DFT results

[PBE0-D3(BJ)//ωB97X-D3(BJ)] gas-phase dissociation GaCl(OEt) → Ga(OEt) + Cl (remark: not checked against measurements): bond dissociation energy (BDE) at 0 K = 2.24 eV
[ωB97M-V//ωB97X-D3(BJ)] F atom loss from gaseous RhOF2 to form RhOF (remark: not checked against measurements): bond dissociation energy (BDE) at 0 K = 3.16 eV